Calculated properties

With GGA-PBEsol, we obtain for cubic TaCo₂In in Fm-3m a bulk modulus B of 204 GPa.

With GGA-PBEsol, we obtain for tetragonal ZnSiN₂ (zinc silicon nitride) in I-42d a bulk modulus B of 211 GPa.

Calculations on tetragonal CaSnS₂ in P4/mmm with DFT-LDA yield a bulk modulus B of 67 GPa.

Calculations on rhombohedral RbLi₂AsBr₆ in R-3 with GGA-PBEsol yield a bulk modulus B of 13 GPa.

With GGA-PBEsol, we obtain for tetragonal ScInAl₂N₄ in P-4m2 a bulk modulus B of 168 GPa.

Calculations on Mg2PbGePAs3 in P1 with GGA-PBEsol yield a bulk modulus B of 53 GPa.

With HSE06 hybrid DFT, we obtain for tetragonal La₄Y₂SnSiC₂ in I4/mmm a bulk modulus B of 73 GPa.

With HISS, we obtain for monoclinic La₄Al₄SeS in C2/m a bulk modulus B of 70 GPa.

Calculations on Sc2TiRh3 in Cmmm with GGA-PBEsol yield a bulk modulus B of 164 GPa.

Calculations on rhombohedral NbMoCN in R3m with GGA-PBEsol yield a bulk modulus B of 302 GPa.

With GGA-PBEsol, we obtain for tetragonal MnCo₃Ga₄ in P4/mmm a bulk modulus B of 179 GPa.

With GGA-PBEsol, we obtain for tetragonal SrPtAl₂Si in I4mm a bulk modulus B of 93 GPa.

Calculations on Cd2ZnSeSTe in C2 with Stillinger-Weber (force field) yield a bulk modulus B of 59 GPa.

Calculations on tetragonal MgIn₂GeN₄ in I-42m with GGA-PBEsol yield a bulk modulus B of 143 GPa.

With PET-OMAD-S (machine-learned potential), we obtain for zinc-blende AlAs in F-43m a bulk modulus B of 68 GPa. As measured, it has a bulk modulus of 77 GPa (zincblende).

With HSE06 hybrid DFT, we obtain for cubic NbVW₂ in Fm-3m a bulk modulus B of 258 GPa.

Calculations on monoclinic Cd₂Hg₂SeS₃ in C2 with MACE-MPA-0+D3(BJ) (machine-learned potential) yield a bulk modulus B of 53 GPa.

With PET-MAD-S 1.6 (machine-learned potential), we obtain for monoclinic Sc₂AgF₈ in C2/m a bulk modulus B of 77 GPa.

Calculations on rhombohedral Sn₄Ge₃PbSi₂ in R3m with PET-OMAD-S (machine-learned potential) yield a bulk modulus B of 50 GPa.

With GGA-PBEsol, we obtain for hexagonal Y₂TeS in P6₃/mmc a bulk modulus B of 84 GPa.

Calculations on HgZrF6 in R-3 with r2SCAN meta-GGA (remark: doubtful: it relaxed to a cell whose proportions differ from the given one's by over 8%) yield a bulk modulus B of 10 GPa.

With r2SCAN meta-GGA, we obtain for tetragonal SnSi₂ in I-4m2 a bulk modulus B of 73 GPa.

With GGA-PBEsol, we obtain for CaMg2VO4 in Cmmm (remark: not the ground state) a bulk modulus B of 146 GPa.

Calculations on monoclinic Cs₂Li₂ThO₄ in C2/m with GGA-PBEsol yield a bulk modulus B of 52 GPa.

With SevenNet-0 (machine-learned potential), we obtain for BaNi2Ga2 in I4/mmm a bulk modulus B of 58 GPa.

Calculations on monoclinic Ba₃SiSe₃SO in Cm with MACE-MPA-0 (machine-learned potential) yield a bulk modulus B of 32 GPa.

With PET-OMat-S (machine-learned potential), we obtain for rhombohedral La₂NiSn in R3m a bulk modulus B of 24 GPa.

Calculations on tetragonal NbSi₂C₃ in I-4m2 with PET-OMAD-S (machine-learned potential) yield a bulk modulus B of 203 GPa.

With PET-MAD-S 1.6 (machine-learned potential), we obtain for ZrTaAlC in P-3m1 a bulk modulus B of 144 GPa.

With WC, we obtain for rhombohedral RbLi₂Sb in R-3m a bulk modulus B of 17 GPa.

Calculations on orthorhombic SnHg₃Se₂Te₂ in Fmm2 with MACE-MPA-0 (machine-learned potential) yield a bulk modulus B of 16 GPa.

Calculations on rhombohedral Sr₂PdZn in R3m with GGA-PBEsol yield a bulk modulus B of 26 GPa.